First-principles data

| compound | case | functional | remark | thermodynamic energy threshold E$_{thr}$ at 0 K [eV] |
|---|---|---|---|---|
| gas-phase dissociative ionization e⁻ + GaH(OtBu) → GaH⁺ + OtBu + 2 e⁻ | - | PBE0-D3(BJ)//ωB97X-D3(BJ) | not checked against measurements | 10.73 |
| the gas-phase dissociative ionization e⁻ + SiBr(OMe) → SiBr + OCH3⁺ (rearranged) + 2 e⁻ | - | r2SCAN-D4//ωB97X-D3(BJ) | not checked against measurements | 11.94 |
| gas-phase ion-pair formation e⁻ + ZrCpH → ZrCp⁺ + H⁻ + e⁻ | - | ωB97M-V//ωB97X-D3(BJ) | not checked against measurements | 7.83 |
| gas-phase dissociative ionization e⁻ + 4-FC6H4NH2 → C6H4F (SMILES Fc1cc[c]cc1) + NH2⁺ + 2 e⁻ | parent molecule: 4-fluoroaniline | B2GP-PLYP-D3(BJ)//ωB97X-D3(BJ) | this method's mean absolute error is over its lab check's limit | 15.49 |
| gas-phase dissociative electron attachment e⁻ + SiCpMe3 → SiCpMe2 + CH3⁻ | - | PBE0-D3(BJ)//ωB97X-D3(BJ) | not checked against measurements | 3.85 |
| the gas-phase ion-pair formation e⁻ + In(NH2) → In⁺ + NH2⁻ + e⁻ | - | PBE0-D3(BJ)//ωB97X-D3(BJ) | not checked against measurements | 8.23 |
| gas-phase dissociative ionization e⁻ + RhCp(C2Me2) → Rh(C2Me2) + Cp⁺ + 2 e⁻ | C2Me2: 2-butyne | r2SCAN-D4//ωB97X-D3(BJ) | not checked against measurements | 12.02 |
| fragmentation of an isolated Y(SiH$_3$)Cl$_2$ molecule into YCl$_2$⁻ and SiH$_3$ upon electron attachment | - | ωB97M-V//ωB97X-D3(BJ) | not checked against measurements | 0.92 |
| gas-phase reaction e + HfH$_2$Cl → HfH$_2$ + Cl⁺ + 2e | - | PBE0-D3(BJ)//ωB97X-D3(BJ) | not checked against measurements | 18.42 |
| reaction SiFBr(g) + e⁻ → SiF⁺(g) + Br(g) + 2e⁻ | - | PBE0-D3(BJ)//ωB97X-D3(BJ) | not checked against measurements | 11.44 |
| e + PtO → Pt+ + O- + e (ion-pair production, gas phase) | - | CCSD(T)//ωB97X-D3(BJ) | not checked against measurements; some of this molecule's thresholds have a large triples correction; includes a large, rough spin-orbit shift | 11.50 |
| gas-phase dissociative ionization e⁻ + SiMe3(iBu) → SiMe2(iBu) + CH3⁺ + 2 e⁻ | - | r2SCAN-D4//ωB97X-D3(BJ) | not checked against measurements | 13.73 |
| gas-phase dissociative ionization e⁻ + SiCl3(NEtMe) → SiCl3⁺ + NEtMe + 2 e⁻ | - | PBE0-D3(BJ)//ωB97X-D3(BJ) | not checked against measurements | 11.88 |
| the gas-phase ion-pair formation e⁻ + [InBr3]2 → InBr3⁺ + InBr3⁻ + e⁻ | - | ωB97M-V//ωB97X-D3(BJ) | not checked against measurements | 8.93 |
| gas-phase dissociative electron attachment e⁻ + Si(vinyl)F2 → Si(vinyl)F⁻ + F | - | B2GP-PLYP-D3(BJ)//ωB97X-D3(BJ) | not checked against measurements | 4.37 |
| the gas-phase dissociative ionization e⁻ + GaCl(NH3) → Ga(NH3) + Cl⁺ + 2 e⁻ | - | r2SCAN-D4//ωB97X-D3(BJ) | not checked against measurements | 17.83 |
| gas-phase dissociative electron attachment e⁻ + Mg(OEt) → Mg + OEt⁻ | - | ωB97M-V//ωB97X-D3(BJ) | not checked against measurements | 0.65 |
| reaction GaH$_2$Cl(g) + e⁻ → GaHCl⁺(g) + H(g) + 2e⁻ | - | r2SCAN-D4//ωB97X-D3(BJ) | not checked against measurements | 10.87 |
| O⁻ production by DEA to gas-phase VOBr$_2$ with VBr$_2$ as the neutral fragment | - | B2GP-PLYP-D3(BJ)//ωB97X-D3(BJ) | not checked against measurements | 4.83 |
| gas-phase dissociative ionization e⁻ + BCl(NMe2)2 → BCl(NMe2)⁺ + NMe2 + 2 e⁻ | - | ωB97M-V//ωB97X-D3(BJ) | not checked against measurements | 11.10 |
| e + LaF → La+ + F- + e (ion-pair production, gas phase) | - | B2GP-PLYP-D3(BJ)//ωB97X-D3(BJ) | not checked against measurements; an atom's spin-orbit lowering may be too small | 8.85 |
| gas-phase dissociative ionization e⁻ + MoCp(OH) → Mo(OH) + Cp⁺ + 2 e⁻ | - | r2SCAN-D4//ωB97X-D3(BJ) | not checked against measurements | 11.98 |
| CF$_3$⁻ + CH$_2$F⁺ ion-pair channel of gas-phase CH$_2$FCF$_3$ under electron impact | parent molecule: 1,1,1,2-tetrafluoroethane | B2GP-PLYP-D3(BJ)//ωB97X-D3(BJ) | not checked against measurements | 11.40 |
| electron-attachment-induced dissociation of gaseous BrF into Br⁻ and a neutral fluorine atom | - | B2GP-PLYP-D3(BJ)//ωB97X-D3(BJ) | not checked against measurements | -0.84 |
| reaction TaOBr$_2$(g) + e⁻ → TaOBr⁺(g) + Br(g) + 2e⁻ | - | PBE0-D3(BJ)//ωB97X-D3(BJ) | not checked against measurements | 12.39 |
| e + IrOCl2 → O + IrCl2+ + 2e (dissociative ionization, gas phase) | - | ωB97M-V//ωB97X-D3(BJ) | not checked against measurements | 14.07 |
| reaction Mo(N$_2$)(g) + e⁻ → Mo⁻(g) + N$_2$⁺(g) + e⁻ | - | CCSD(T)//ωB97X-D3(BJ) | not checked against measurements | 14.84 |
| gas-phase reaction e + NbOCl → NbCl + O⁺ + 2e | - | PBE0-D3(BJ)//ωB97X-D3(BJ) | not checked against measurements | 21.11 |
| H⁻ production by DEA to gas-phase P$_2$H$_4$ with PH$_2$PH as the neutral fragment | parent molecule: diphosphane | B2GP-PLYP-D3(BJ)//ωB97X-D3(BJ) | not checked against measurements | 2.72 |
| gas-phase dissociative ionization e⁻ + Bi(NMe2)2 → Bi(NMe2) + NMe2⁺ + 2 e⁻ | - | r2SCAN-D4//ωB97X-D3(BJ) | not checked against measurements; a ground state's spin is unsure; the ion is taken intact, though it has a lower isomer | 9.89 |
| gas-phase dissociative electron attachment e⁻ + SiH3(SiMe3) → SiH3 + SiMe3⁻ | - | CCSD(T)//ωB97X-D3(BJ) | not checked against measurements | 2.43 |
| electron ionization of gaseous TaF$_5$(C$_2$H$_4$) with neutral loss of TaF$_5$ to leave C$_2$H$_4$⁺ and 2 free electrons | - | B2GP-PLYP-D3(BJ)//ωB97X-D3(BJ) | not checked against measurements | 10.75 |